DFT results

| Compound | Space group | System | Method | Remark | Result |
|---|---|---|---|---|---|
| VPt4 | I4/m | - | MEAM (force field) | - | single-crystal elastic constant C44 123.5 GPa; ν_VRH 0.337; longitudinal sound speed in the polycrystalline material 4.704 km s⁻¹; aggregate shear-wave velocity V_S 2.335 km s⁻¹; Θ_D (elastic) 318.7 K |
| La5SnTe4 | I4/m | - | r²SCAN | - | volume 34.7 Å³ per atom |
| Ni2CuIn2 | P-3m1 | Co substituting for Cu, 1 in 6 | PBEsol | - | unit-cell parameter a 4.113 Å; c lattice constant 5.290 Å; mean distance between the dopant and its 6 nearest neighbours 2.448 Å; change in average atomic volume -0.178 % |
| tetragonal LiCa2NTe | P4/mmm | - | r²SCAN0 | - | computed widest DOS gap near the Fermi level E_F 2.222 eV; computed E_LUMO − E_HOMO 2.222 eV |
| rhombohedral Sc4RhPd2Ag | R-3m | (10-10) facet, 5.3 Å thick layer | HSE06 | - | work function 3.33 eV |
| rhombohedral Hf2Ti2CN3 | R3m | neutral N self-interstitial, 32-atom cell, μ_i = μ_i(pure element) | PBEsol | - | energy of formation 2.71 eV |
| kesterite Cu2ZnSnSe4 | I-4 | Cr substituting for Sn, 20% Cr | r²SCAN | - | unit-cell parameter a 5.669 Å; c lattice constant 11.33 Å; mean distance between the dopant and its 4 nearest neighbours 2.410 Å; change in average atomic volume -1.505 % |
| monoclinic ordered In0.625Al0.375P0.125Sb0.875 | Pm | neutral In monovacancy (site 4 of 5), 32-atom cell, μ_i = μ_i(pure element) | LDA | doubtful: it includes the strain energy of another functional's geometry | energy of formation 2.78 eV |
| orthorhombic K2TlBr3 | Immm | (001) facet, 7.0 Å thick layer | LDA | - | ionization energy 5.10 eV |
| orthorhombic Sr5Ag3 | Fmmm | neutral Ag self-interstitial, 32 atoms per supercell | r²SCAN | - | electronic density of states near the Fermi level (within about 0.4 eV) 0.666 states/eV per atom |
| Zn2ZrF8 | C2/m | (001) surface, 4.3 Å film | HSE06 | - | ⟨d_NN⟩ 1.984 Å; slab thickness between the outermost nuclei 2.390 Å; smallest interatomic separation 1.953 Å |
| monoclinic Al6P5As | C2 | - | PET-OMAD-S (machine-learned potential) | - | aggregate shear-wave velocity V_S 3.991 km s⁻¹; Θ_D (elastic) 481.1 K |